WC gives ZnVF6 in R-3m a density of states within about 0.2 eV of the Fermi energy of 0.566 states/eV per atom, a spin polarization near E_F of 98.87 % and a maximum spin magnetic moment on a single atom of 0.887 μ_B.

BLYP gives Mg5PdSn in P4/mmm a density of states within about 0.2 eV of the Fermi energy of 0.284 states/eV per atom.

GGA-PBEsol gives monoclinic Cr1 Fe1 Mn2 Sc2 in C2/m (remark: doubtful) a density of states within about 0.2 eV of the Fermi energy of 0.897 states/eV per atom, a spin polarization near E_F of 19.23 %, a Voigt–Reuss–Hill shear modulus of 54.12 GPa, an isotropic Young's modulus in the Voigt–Reuss–Hill (VRH) scheme of 145.4 GPa, a maximum spin magnetic moment on a single atom of 1.247 μ_B and a Poisson's ratio ν_H in the Hill approximation of 0.344.

OFR2 gives cubic Nb1 Ni5 in F-43m (at 2 GPa) a density of states within about 0.2 eV of the Fermi energy of 0.741 states/eV per atom.

LAK gives trigonal Hf3 S1 Se4 Te1 in P3m1 (-1% uniaxial strain along [11-20]) a density of states within about 0.2 eV of the Fermi energy of 0.149 states/eV per atom.

LDA gives orthorhombic Ag1 Hf1 Pd1 Rh1 in Pmmm a density of states within about 0.2 eV of the Fermi energy of 0.190 states/eV per atom and a ⟨v_F⟩ of 3.751 10⁵ m/s.

GGA-PBEsol predicts that tetragonal cobalt distannide in I4/mcm has a density of states within about 0.2 eV of the Fermi energy of 0.483 states/eV per atom.

PBEsol+SOC gives Hf2Mn3Ir in R-3m (-2% biaxial strain in the (11-20) plane) (remark: not the ground state) a density of states within about 0.2 eV of the Fermi energy of 0.905 states/eV per atom, a maximum spin magnetic moment on a single atom of 1.923 μ_B and a largest orbital moment magnitude on any atom of 0.032 μ_B.

r²SCAN gives tetragonal Mg1 Sn8 in I4/mmm a density of states within about 0.2 eV of the Fermi energy of 0.480 states/eV per atom.

r²SCAN gives hexagonal Sn1 Ti2 in P6_3/mmc (at 8 GPa) (remark: doubtful: the average over energy may be far from the value at the Fermi level itself, and can even change the other way) a density of states within about 0.2 eV of the Fermi energy of 0.417 states/eV per atom.

PBEsol+SOC predicts that orthorhombic Mn3 Mo1 in Immm (-2.4% biaxial strain in the (001) plane, other dimensions held) has a density of states within about 0.2 eV of the Fermi energy of 1.442 states/eV per atom, a maximum spin magnetic moment on a single atom of 1.344 μ_B and a largest orbital moment magnitude on any atom of 0.007 μ_B.

r²SCAN predicts that Sn7Ge in Cm has a density of states within about 0.2 eV of the Fermi energy of 0.049 states/eV per atom.

HISS+SOC gives rhombohedral Au1 Sr1 in R-3m a density of states within about 0.2 eV of the Fermi energy of 0.485 states/eV per atom and a ⟨v_F⟩ of 6.380 10⁵ m/s.

optB86b-vdW gives monoclinic Cu2 S1 Te2 in C2/m a density of states within about 0.2 eV of the Fermi energy of 0.450 states/eV per atom.

GGA-PBEsol gives tetragonal Pd1 Ta8 in I4/mmm (at 3 GPa) a density of states within about 0.2 eV of the Fermi energy of 0.750 states/eV per atom.

mBEEF gives tetragonal In1 K2 Sr1 in P4/mmm a density of states within about 0.2 eV of the Fermi energy of 1.056 states/eV per atom.

r²SCAN+SOC gives orthorhombic Hf1 N2 Ti3 Zr4 in Fmmm a density of states within about 0.2 eV of the Fermi energy of 0.867 states/eV per atom.

HSE predicts that tetragonal Cu1 Ru1 Sn1 in P4/nmm has a density of states within about 0.2 eV of the Fermi energy of 0.378 states/eV per atom.

GGA-PBEsol predicts that trigonal Ir2 Ni1 in P-3m1 (+2% uniaxial strain along [11-20], other dimensions held) has a density of states within about 0.2 eV of the Fermi energy of 1.333 states/eV per atom, a ⟨v_F⟩ of 3.829 10⁵ m/s, a spin polarization near E_F of -5.35 %, a maximum spin magnetic moment on a single atom of 0.095 μ_B, a strain energy E_s of 9.641 meV atom⁻¹ and a uniaxial stress (tension positive) of 11.37 GPa.

optB88-vdW gives tetragonal Au1 Pd1 Sn1 in I4mm a density of states within about 0.2 eV of the Fermi energy of 0.385 states/eV per atom.

mBEEF predicts that tetragonal Ga1 Si3 W2 in P4mm has a density of states within about 0.2 eV of the Fermi energy of 0.313 states/eV per atom.

optB88-vdW predicts that orthorhombic Nb1 Si1 in Pnma has a density of states within about 0.2 eV of the Fermi energy of 0.577 states/eV per atom.

rSCAN gives hexagonal Mo1 Nb1 S2 Se2 in P-6m2 a density of states within about 0.2 eV of the Fermi energy of 0.543 states/eV per atom.

WC predicts that CsRb3K2As2 in P3m1 has a density of states within about 0.2 eV of the Fermi energy of 0.592 states/eV per atom.

MS-PBEl predicts that PdZnAgCu in P4mm has a density of states within about 0.2 eV of the Fermi energy of 0.333 states/eV per atom and a ⟨v_F⟩ of 7.763 10⁵ m/s.

LDA gives tetragonal Cu2 Ga1 Mg1 in P4/mmm (+3.6% shear strain between [100] and [001]) a density of states within about 0.2 eV of the Fermi energy of 0.276 states/eV per atom and a ⟨v_F⟩ of 10.69 10⁵ m/s.

vdW-DF-cx gives monoclinic Cu1 Sn3 Sr2 in Cm a density of states within about 0.2 eV of the Fermi energy of 0.475 states/eV per atom.

GGA-PBEsol gives cubic Ru1 V3 in Pm-3n a density of states within about 0.2 eV of the Fermi energy of 0.800 states/eV per atom, a Voigt–Reuss–Hill shear modulus of 94.87 GPa, an isotropic Young's modulus in the Voigt–Reuss–Hill (VRH) scheme of 251.9 GPa, a c11 of 426.9 GPa, a c12 of 152.0 GPa and a c44 of 73.75 GPa.

MS-PBEl predicts that HfTaNbC2 in Imm2 (+1% biaxial strain in the (001) plane) has a density of states within about 0.2 eV of the Fermi energy of 0.308 states/eV per atom.

GGA-PBEsol gives hexagonal N4 Ta3 Zr1 in P-6m2 (on the lattice of Ta3NbN4) a density of states within about 0.2 eV of the Fermi energy of 0.255 states/eV per atom.

WC gives SrMg2Zn2 in I4/mmm a density of states within about 0.2 eV of the Fermi energy of 0.609 states/eV per atom.

GGA-PBEsol predicts that TiAlTa2C4 in P2/m has a density of states within about 0.2 eV of the Fermi energy of 0.212 states/eV per atom, a Voigt–Reuss–Hill shear modulus of 194.2 GPa, an isotropic Young's modulus in the Voigt–Reuss–Hill (VRH) scheme of 474.0 GPa, a Poisson's ratio ν_H in the Hill approximation of 0.221, a longitudinal acoustic velocity (polycrystalline average) of 7.472 km/s and a v_t (polycrystal) of 4.474 km/s.